Calculated properties

[PBEsol] ZrVN2 [P4/mmm]: DOS near E_F (about ±0.4 eV) = 0.724 states/eV per atom, spin polarisation in the vicinity of the Fermi level = 28.25 %, highest spin magnetic moment among all atomic sites = 0.738 μB
[optB88-vdW] NbSn2S6, neutral vacancy on the sulfur sublattice (next to 1 Nb and 2 Sn) in a sheet, periodic cell with 27 atoms: DOS near E_F (about ±0.4 eV) = 0.263 states/eV per atom
[HSE06] RhO2 [Pa-3]: DOS near E_F (about ±0.4 eV) = 0.572 states/eV per atom
[PBEsol] L12 FePd3, palladium-site rhodium, 1 out of 24: DOS near E_F (about ±0.4 eV) = 1.030 states/eV per atom, spin polarisation in the vicinity of the Fermi level = -47.13 %, highest spin magnetic moment among all atomic sites = 3.296 μB
[HSE06] LaPdSi [P213]: DOS near E_F (about ±0.4 eV) = 0.414 states/eV per atom
[optB88-vdW] AlB2-type TaB2: DOS near E_F (about ±0.4 eV) = 0.326 states/eV per atom
[r2SCAN+SOC] Y2Ni3ZnGe4 [P-4m2], In substituting for Zn, 1 in 4: DOS near E_F (about ±0.4 eV) = 0.372 states/eV per atom
[HISS] Zr3Pd4P4 [Immm], neutral phosphorus self-interstitial, periodic cell with 33 atoms (remark: doubtful: the cell, or its vacuum, may be too small for this result): DOS near E_F (about ±0.4 eV) = 0.265 states/eV per atom
[LDA] CaAu2GaGe [P4/nmm]: DOS near E_F (about ±0.4 eV) = 0.410 states/eV per atom
[r²SCAN] MoSi2-type Au2Al, aluminum-site iron, 1 out of 9: DOS near E_F (about ±0.4 eV) = 0.252 states/eV per atom, spin polarisation in the vicinity of the Fermi level = -7.92 %, total spin magnetic moment of the cell = 3.694 μB, highest spin magnetic moment among all atomic sites = 3.375 μB
[r2SCAN+SOC] Sc2Ge2Te5 [R3m], neutral germanium self-interstitial, periodic cell with 36 atoms: DOS near E_F (about ±0.4 eV) = 0.229 states/eV per atom
[HISS] HfTiAg10 [I4/mmm]: DOS near E_F (about ±0.4 eV) = 0.357 states/eV per atom
[r2SCAN+SOC] LuPt2Si2 [P4/nmm], Y substituting for Lu, 1 in 8: DOS near E_F (about ±0.4 eV) = 0.411 states/eV per atom
[r2SCAN+D3(BJ)-ATM] Ca4AlSn3 [C2/c]: DOS near E_F (about ±0.4 eV) = 0.237 states/eV per atom
[r2SCAN+rVV10] BiNiF6 [R-3]: DOS near E_F (about ±0.4 eV) = 0.373 states/eV per atom, highest spin magnetic moment among all atomic sites = 1.570 μB
[HSE06] ZrRhCuSi2 [I-4m2], copper-site zinc, 1 out of 5: DOS near E_F (about ±0.4 eV) = 0.298 states/eV per atom
[r²SCAN] ZrNi12 [C2/m]: DOS near E_F (about ±0.4 eV) = 1.220 states/eV per atom, spin polarisation in the vicinity of the Fermi level = -64.18 %, highest spin magnetic moment among all atomic sites = 0.605 μB
[MS-PBEl] BaLaTe2 [R3m], barium-site strontium, 1 out of 7: DOS near E_F (about ±0.4 eV) = 0.514 states/eV per atom
[r²SCAN] TiCuGeSi [P4/nmm], neutral vacancy on the silicon sublattice, periodic cell with 32 atoms: DOS near E_F (about ±0.4 eV) = 0.459 states/eV per atom
[TASK] Ca8Sb5P [I-4]: DOS near E_F (about ±0.4 eV) = 0.524 states/eV per atom
[r²SCAN] La6Ge2Te3S [P-1], neutral vacancy on the lanthanum sublattice (next to 1 Ge, 2 S and 3 Te), periodic cell with 36 atoms: DOS near E_F (about ±0.4 eV) = 0.291 states/eV per atom
[r2SCAN+D3(BJ)] TaWSSe3 [P-3m1], selenium-site phosphorus (site 2 of 3), 1 out of 18: DOS near E_F (about ±0.4 eV) = 0.315 states/eV per atom
[r²SCAN] MgY5Sc4 [P4/mmm]: DOS near E_F (about ±0.4 eV) = 1.457 states/eV per atom
[WC] Ti2GeN [P63/mmc]: DOS near E_F (about ±0.4 eV) = 0.531 states/eV per atom